* V_O defect in amorphous InGaZnO<sub>4</sub> generated with a cooling rate of 270 K/ps, averaged over O sites with 3 In + 1 Zn neighbours: r2SCAN meta-GGA (remark: a learned potential made the glass; not checked against measurements) energy relative to the average O site (charge +2) -0.13 eV
* gaseous Ta(NtBu)Br3, name: tribromo(tert-butylimido)tantalum: ωB97M-V//ωB97X-D3(BJ) Ta 5d share of the extra electron's orbital in the relaxed anion 70 %, Br 4p share of the extra electron's orbital in the relaxed anion 19 %, share of the extra electron's orbital in the relaxed anion that lies outside the free atoms' occupied shells 6 %, root-mean-square radius of the extra electron's orbital in the relaxed anion 1.8 Å
* CH<sub>3</sub>-terminated Si(111) (one CH<sub>3</sub> per top-layer Si), etch step (*Si)3Si(CH3) + HF(g) → (*Si)2SiF(CH3) + *SiH (HF breaking the Si-Si back bond), 1.15 nm² slab model: RPBE//r2SCAN+rVV10 (remark: r2SCAN+rVV10 missed its lab check on barriers; a lower path may exist) activation barrier (from the adsorbed state) 2.76 eV, transition-state energy (relative to the separated reactants) 2.74 eV, reverse barrier 1.96 eV
* sinoite (disilicon dinitride oxide), lithium interstitial, in the most stable geometry along its diffusion pathway: DFT (PBEsol) (remark: not checked against measurements) relaxation volume (charge +1, Fermi level at the valence band top) -8.4 Å³, relaxation volume (charge +1, Fermi level at the conduction band bottom) 2.0 Å³
* C54-titanium disilicide, nickel-for-titanium substitution: DFT (PBEsol) (remark: not checked against measurements) lowest principal value of the elastic dipole (positive if it expands the crystal) -7.0 eV, middle principal value of the elastic dipole (positive if it expands the crystal) -4.1 eV, highest principal value of the elastic dipole (positive if it expands the crystal) -3.3 eV
* Mo (space group Im-3m), free-standing 2.9 nm thick (110) film, 13 atomic layers, with 7.1 H atoms/nm² adsorbed in an ordered layer on the top face, 300 K, current along [001]: PBEsol on rescaled r2SCAN geometries (remark: not checked against measurements) ballistic conductance per width 43.0 G₀/nm, ballistic conductance per cross-sectional area 1.16 ×10¹⁵ S/m², ratio to the bulk's ballistic conductance per area 0.883, ratio to the bulk's conductivity (at the same constant relaxation time) 0.728, ratio to the clean film's ballistic conductance (along the same crystal direction) 0.866
* thermal ALD of Ru on Ru(0001) from Ru(cod)(CO)3, then O2, then H2, doses: 10 Pa for 2 s then 100 Pa for 10 s then 100 Pa for 10 s, with 5 s purges, cod: 1,5-cyclooctadiene: a mean-field microkinetic model on rev-vdW-DF2 (worse than guessing on published processes) (remark: this model missed its lab check; the model has no sink for the precursor's carbon, so any that stays limits growth; no growth of Ru, with solid C favoured; that may be false, as this functional puts deposition too far uphill) net Ru growth per cycle (200 °C) 0.00 atoms/nm²
* ligand dissociation (Al(CH<sub>3</sub>CH(CH<sub>2</sub>)CH<sub>3</sub>)3Cl* → Al(CH<sub>3</sub>CH(CH<sub>2</sub>)CH<sub>3</sub>)2Cl* + CH<sub>3</sub>CH(CH<sub>2</sub>)CH<sub>3</sub>*) on the Al termination of RuAl(100): rev-vdW-DF2 (remark: this method puts whole depositions too far uphill) reaction energy (each species adsorbed separately) -0.48 eV